Calculated properties

aqueous conversion of [In(C3H2O4)(H2O)4]⁺ (octahedral, singlet, ligand bound by 2 carboxyl O) to [In(C3H2O4)(H2O)5]⁺ (pentagonal bipyramidal, singlet, ligand bound by 2 carboxyl O), balanced by liquid water; ligand, in any protonation state: malonate by ωB97M-V/SMD//B3LYP-D4 with 12 explicit outer waters and a learned potential's vibrations (remark: not checked against measurements; unsure by about 10 kJ/mol) -> standard Gibbs energy change at 25 °C 15.0 kJ/mol
aqueous conversion of [MoO2(C2O4)(H2O)2] (distorted octahedral, singlet, ligand bound by 2 carboxyl O) to [MoO2(C2HO4)(OH)(H2O)2] (octahedral, singlet, ligand bound by 1 carboxyl O, protonated at carboxyl O), balanced by liquid water; ligand, in any protonation state: oxalate by LC-ωPBE-D3(BJ)/SMD//B3LYP-D4 with no outer waters (remark: not checked against measurements) -> standard Gibbs energy change at 25 °C 14.7 kJ/mol
aqueous conversion of [Co(NH2OH)2(H2O)4]²⁺ (octahedral, quartet, ligand bound by 1 O on N and 1 amine N, protonated at O on N and amine N) to [Co(NH2OH)2(H2O)3]²⁺ (square pyramidal, quartet, ligand bound by 1 O on N and 1 amine N, protonated at O on N and amine N), balanced by liquid water; ligand, in any protonation state: hydroxylamine by LC-ωPBE-D3(BJ)/SMD//B3LYP-D4 with no outer waters (remark: not checked against measurements) -> standard Gibbs energy change at 25 °C 20.4 kJ/mol
aqueous conversion of [Hf(C6H5O7)(OH)(H2O)3] (distorted capped trigonal prismatic, singlet, ligand bound by 1 alcohol O and 2 carboxyl O, protonated at carboxyl O) to [Hf(C6H6O7)(OH)2(H2O)2] (pentagonal bipyramidal, singlet, ligand bound by 1 alcohol OH and 2 carboxyl O, protonated at carboxyl O and coordinated alcohol O), balanced by liquid water; ligand, in any protonation state: citrate by ωB97M-V/SMD//B3LYP-D4 with no outer waters (remark: not checked against measurements) -> standard Gibbs energy change at 25 °C 9.4 kJ/mol
the aqueous conversion of [Hf(C5H7O2)(OH)3(H2O)] (distorted octahedral, singlet, ligand bound by 2 carbonyl O) to [Hf(C5H7O2)(OH)3] (trigonal bipyramidal, singlet, ligand bound by 2 carbonyl O), balanced by liquid water; ligand, in any protonation state: acetylacetonate by ωB97M-V/SMD//B3LYP-D4 with no outer waters (remark: not checked against measurements) -> standard Gibbs energy change at 25 °C 22.9 kJ/mol
aqueous conversion of [Sb(C2O4)(OH)2]⁻ (seesaw, singlet, ligand bound by 2 carboxyl O) to [Sb(C2O4)(OH)2(H2O)]⁻ (square pyramidal, singlet, ligand bound by 2 carboxyl O), balanced by liquid water; ligand, in any protonation state: oxalate by ωB97M-V/SMD//B3LYP-D4 with 12 explicit outer waters and a learned potential's vibrations (remark: not checked against measurements; unsure by about 10 kJ/mol) -> standard Gibbs energy change at 25 °C 23.0 kJ/mol
aqueous conversion of [Ru(C4H4O6)(H2O)3] (octahedral, singlet, ligand bound by 1 alcohol OH and 2 carboxyl O, protonated at alcohol O and coordinated alcohol O) to [Ru(C4H4O6)(H2O)5] (octahedral, singlet, ligand bound by 1 carboxyl O, protonated at alcohol O ×2), balanced by liquid water; ligand, in any protonation state: L-tartrate by r2SCAN-D4/SMD//B3LYP-D4 with no outer waters (remark: not checked against measurements) -> standard Gibbs energy change at 25 °C 5.4 kJ/mol
aqueous conversion of [Fe(CH3N5)2(OH)2(H2O)2]⁺ (distorted octahedral, sextet, ligand bound by 2 ring N, protonated at ring N ×2) to [Fe(CH2N5)(CH3N5)(OH)(H2O)3]⁺ (octahedral, sextet, ligand bound by 2 ring N, protonated at ring N), balanced by liquid water; ligand, in any protonation state: 5-aminotetrazolate by ωB97M-V/SMD//B3LYP-D4 with no outer waters (remark: not checked against measurements) -> standard Gibbs energy change at 25 °C -0.8 kJ/mol
the aqueous conversion of [Ca(C6H4O2)(H2O)6] (capped octahedral, singlet, ligand bound by 1 phenolic O) to [Ca(C6H4O2)(H2O)7] (square antiprismatic, singlet, ligand bound by 1 phenolic O), balanced by liquid water; ligand, in any protonation state: catecholate by ωB97M-V/SMD//B3LYP-D4 with no outer waters (remark: not checked against measurements) -> standard Gibbs energy change at 25 °C 5.5 kJ/mol
aqueous conversion of [Y(H2PO4)(H2O)7]²⁺ (square antiprismatic, singlet, ligand bound by 1 phosphoryl O, protonated at phosphoryl O ×2) to [Y(H2PO4)(H2O)6]²⁺ (capped trigonal prismatic, singlet, ligand bound by 1 phosphoryl O, protonated at phosphoryl O ×2), balanced by liquid water; ligand, in any protonation state: phosphate by r2SCAN-D4/SMD//B3LYP-D4 with no outer waters (remark: not checked against measurements) -> standard Gibbs energy change at 25 °C 4.8 kJ/mol
aqueous conversion of [Pb(C6H5N3)(H2O)4]²⁺ (roughly square pyramidal, singlet, ligand bound by 1 ring N, protonated at ring N) to [Pb(C6H5N3)(H2O)3]²⁺ (seesaw, singlet, ligand bound by 1 ring N, protonated at ring N), balanced by liquid water; ligand, in any protonation state: benzotriazole by r2SCAN-D4/SMD//B3LYP-D4 with no outer waters (remark: not checked against measurements) -> standard Gibbs energy change at 25 °C 2.8 kJ/mol
aqueous conversion of [Fe(C6H4NO2)(H2O)4]²⁺ (octahedral, sextet, ligand bound by 1 carboxyl O and 1 ring N) to [Fe(C6H5NO2)(OH)(H2O)4]²⁺ (octahedral, sextet, ligand bound by 1 carboxyl O, protonated at ring N), balanced by liquid water; ligand, in any protonation state: picolinate by ωB97M-V/SMD//B3LYP-D4 with 12 explicit outer waters and a learned potential's vibrations (remark: not checked against measurements; unsure by about 10 kJ/mol) -> standard Gibbs energy change at 25 °C 17.0 kJ/mol
aqueous conversion of [Sn(NH3)(OH)(H2O)3]⁺ (roughly square pyramidal, singlet) to [Sn(NH3)(OH)(H2O)]⁺ (trigonal pyramidal, singlet), H₂O(l) used to balance the equation by r2SCAN-D4/SMD//B3LYP-D4 with no outer waters (remark: not checked against measurements) -> standard Gibbs energy change at 25 °C -8.1 kJ/mol
aqueous conversion of [Al(C2H7O7P2)(H2O)4]²⁺ (octahedral, singlet, ligand bound by 2 phosphoryl O, protonated at alcohol O and phosphoryl O ×3) to [Al(C2H7O7P2)(H2O)5]²⁺ (octahedral, singlet, ligand bound by 1 phosphoryl O, protonated at alcohol O and phosphoryl O ×3), balanced by liquid water; ligand, in any protonation state: 1-hydroxyethane-1,1-diphosphonate by PBE0-D3(BJ)/SMD//B3LYP-D4 with no outer waters (remark: not checked against measurements) -> standard Gibbs energy change at 25 °C -4.5 kJ/mol
aqueous conversion of [V(NH3)(H2O)5]³⁺ (octahedral, triplet) to [V(NH3)(H2O)6]³⁺ (capped octahedral, triplet), H₂O(l) used to balance the equation by r2SCAN-D4/SMD//B3LYP-D4 with no outer waters (remark: not checked against measurements) -> standard Gibbs energy change at 25 °C 24.7 kJ/mol
aqueous conversion of [Cr(OH)4(H2O)2]⁻ (octahedral, quartet) to [Cr(OH)4(H2O)]⁻ (square pyramidal, quartet), H₂O(l) used to balance the equation by PBE0-D3(BJ)/SMD//B3LYP-D4 with no outer waters (remark: not checked against measurements) -> standard Gibbs energy change at 25 °C 14.6 kJ/mol
aqueous conversion of [In(C6H4NO2)(H2O)4]²⁺ (octahedral, singlet, ligand bound by 1 carboxyl O and 1 ring N) to [In(C6H4NO2)(H2O)5]²⁺ (capped trigonal prismatic, singlet, ligand bound by 1 carboxyl O and 1 ring N), balanced by liquid water; ligand, in any protonation state: picolinate by ωB97M-V/SMD//B3LYP-D4 with no outer waters (remark: not checked against measurements) -> standard Gibbs energy change at 25 °C 9.4 kJ/mol
aqueous conversion of [Zn(C3H4N2)(OH)(H2O)3]⁺ (trigonal bipyramidal, singlet, ligand bound by 1 ring N, protonated at ring N) to [Zn(C3H3N2)(H2O)5]⁺ (octahedral, singlet, ligand bound by 1 ring N), balanced by liquid water; ligand, in any protonation state: pyrazole by PBE0-D3(BJ)/SMD//B3LYP-D4 with no outer waters (remark: not checked against measurements) -> standard Gibbs energy change at 25 °C 9.3 kJ/mol
aqueous conversion of [Ce(C2H4NO2)(OH)(H2O)5]⁺ (distorted dodecahedral, doublet, ligand bound by 1 amine N and 1 carboxyl O) to [Ce(C2H4NO2)(OH)(H2O)4]⁺ (pentagonal bipyramidal, doublet, ligand bound by 1 amine N and 1 carboxyl O), balanced by liquid water; ligand, in any protonation state: glycinate by LC-ωPBE-D3(BJ)/SMD//B3LYP-D4 with no outer waters (remark: not checked against measurements) -> standard Gibbs energy change at 25 °C -3.7 kJ/mol
aqueous conversion of [Hg(H2O)6]²⁺ (octahedral, singlet) to [Hg(H2O)7]²⁺ (capped octahedral, singlet), H₂O(l) used to balance the equation by ωB97M-V/SMD//B3LYP-D4 with 12 explicit outer waters and a learned potential's vibrations (remark: not checked against measurements; unsure by about 10 kJ/mol) -> standard Gibbs energy change at 25 °C 2.0 kJ/mol
aqueous conversion of [Ni(C4H13N3)(H2O)3]²⁺ (octahedral, triplet, ligand bound by 3 amine N) to [Ni(C4H13N3)(H2O)]²⁺ (square planar, singlet, ligand bound by 3 amine N), balanced by liquid water; ligand, in any protonation state: diethylenetriamine by LC-ωPBE-D3(BJ)/SMD//B3LYP-D4 with no outer waters (remark: not checked against measurements) -> standard Gibbs energy change at 25 °C 21.8 kJ/mol
aqueous conversion of [Sn(NH2OH)(OH)4(H2O)] (distorted octahedral, singlet, ligand bound by 1 amine N, protonated at O on N) to [Sn(NH2OH)(OH)4] (trigonal bipyramidal, singlet, ligand bound by 1 amine N, protonated at O on N), balanced by liquid water; ligand, in any protonation state: hydroxylamine by PBE0-D3(BJ)/SMD//B3LYP-D4 with no outer waters (remark: not checked against measurements) -> standard Gibbs energy change at 25 °C 4.2 kJ/mol
aqueous conversion of [NbO(HPO4)(OH)2(H2O)]⁻ (distorted octahedral, singlet, ligand bound by 2 phosphoryl O, protonated at phosphoryl O) to [NbO(HPO4)(OH)2]⁻ (square pyramidal, singlet, ligand bound by 2 phosphoryl O, protonated at phosphoryl O), balanced by liquid water; ligand, in any protonation state: phosphate by PBE0-D3(BJ)/SMD//B3LYP-D4 with no outer waters (remark: not checked against measurements) -> standard Gibbs energy change at 25 °C -0.9 kJ/mol
aqueous conversion of [Si(C2H4NO2)(OH)5]²⁻ (octahedral, singlet, ligand bound by 1 amine N) to [SiO2(C2H4NO2)(OH)]²⁻ (tetrahedral, singlet, ligand bound by 1 amine N), balanced by liquid water; ligand, in any protonation state: glycinate by LC-ωPBE-D3(BJ)/SMD//B3LYP-D4 with no outer waters (remark: not checked against measurements) -> standard Gibbs energy change at 25 °C 2.1 kJ/mol